First-principles data

Si(100)-(2×1), with one H on each dimer atom, band of the bend of SiH bonded to three Si (2 modes per cell) at the reacting site before the step Si-H* + HfCl4 → Si-HfCl3* + HCl, 1.2 nm² cell | r2SCAN+rVV10 | ω_harm (intensity-weighted mean) 619 cm^-1 | harmonic frequency with H replaced by D 458 cm^-1
amorphous SiO2 with 4.1 OH/nm², band of the symmetric Si-O stretch of O bonded to C and Si (mixed with the skeletal bend at Si bonded to C and three O; one mode per cell) at the reacting site after the step O-H* + SiPh(OMe)3 → O-SiPh(OMe)2* + MeOH, 1.5 nm² per periodic cell | r2SCAN+rVV10 (remark: such values missed their lab check in r2SCAN+rVV10; one small patch, and a learned potential made the glass; the product may have lower forms) | harmonic frequency 785 cm^-1
NH2/H-terminated AlN(10-10) (one NH2 on each surface Al, one H on each surface N), band of the rock of NH2 bonded to Al (mixed with the Al-N stretch of NH2 bonded to Al; motion of the slab's own bonds; 4 modes per cell) at the reacting site before the step N-H* + Hf(NEtMe)4 → N-Hf(NEtMe)3* + HNEtMe, 0.9 nm² per periodic cell | DFT (PBEsol) (remark: less sure, as it couples to atoms that were held) | ω_harm (intensity-weighted mean) 732 cm^-1
alpha-Al2O3 (R-3c), C on Al's site next to Zr on Al's site, charge +2, C3 symmetry, local vibrational mode: the 2nd highest of 2, mostly of atoms other than the defect's C | PBEsol at r2SCAN's lattice (remark: its lab check passed, but had no case like this) | harmonic vibrational frequency 1034 cm^-1
gaseous AsOCl2, name: dichlorooxoarsenic | ωB97X-D3(BJ) | harm. freq. (mode 1/6, ascending) 158 cm^-1 | harm. freq. (mode 2/6, ascending) 198 cm^-1 | harm. freq. (mode 3/6, ascending) 222 cm^-1 | harm. freq. (mode 4/6, ascending) 415 cm^-1 | harm. freq. (mode 5/6, ascending) 423 cm^-1 | harm. freq. (mode 6/6, ascending) 890 cm^-1
baddeleyite-type hafnia, Zr replacing Hf adjacent to the H interstitial, charge +1, C1 symmetry, local vibrational mode: the 2nd highest of 2, a bend or wag of H across its bond to O | RPBE at r2SCAN's lattice | harmonic vibrational frequency 917 cm^-1
gaseous Al(OH), name: hydroxoaluminium | ωB97X-D3(BJ) | harm. freq. (mode 1/4, ascending) 84 cm^-1 | harm. freq. (mode 2/4, ascending) 89 cm^-1 | harm. freq. (mode 3/4, ascending) 849 cm^-1 | harm. freq. (mode 4/4, ascending) 4042 cm^-1
otherwise H-passivated (110) surface of Ge, gain peak (mostly the Ge-H stretch of GeH bonded to three Ge; the higher in wavenumber of 2 such) in the infrared difference spectrum (after less before, reacting groups only, field normal to the surface, 20 cm-1 line width) of the step H2S(g) → SH* + H* (at two bonded surface atoms (bare Ge and bare Ge)), 1.4 nm² per periodic cell | r2SCAN+rVV10 (remark: the product may have lower forms) | harmonic frequency 2081 cm^-1
bixbyite indium(III) oxide (Ia-3), C replacing O adjacent to W replacing In, charge +3, C1 symmetry, local vibrational mode: the 2nd highest of 2 found about its light atoms | RPBE at r2SCAN's lattice (remark: its lab check passed, but had no case like this) | harmonic vibrational frequency 724 cm^-1
monoclinic gallium(III) oxide, C replacing O adjacent to the H interstitial, charge -1, at a 3-fold site of O, Cs symmetry, local vibrational mode: the 2nd highest of 4, a bend or wag of H across its bond to C | PBEsol at r2SCAN's lattice | harmonic vibrational frequency 898 cm^-1
cubic yttria (Ia-3), Ge replacing Y adjacent to N replacing O, charge +4, C1 symmetry, local vibrational mode: the 3rd highest of 4 found about its light atoms | RPBE at r2SCAN's lattice (remark: its lab check passed, but had no case like this) | harmonic vibrational frequency 649 cm^-1
rock-salt magnesium oxide, B replacing Mg adjacent to Na replacing Mg, charge 0, Cs symmetry, local vibrational mode: the 2nd highest of 4 | HSE06 at r2SCAN's lattice (remark: its lab check passed, but had no case like this) | harmonic vibrational frequency 1129 cm^-1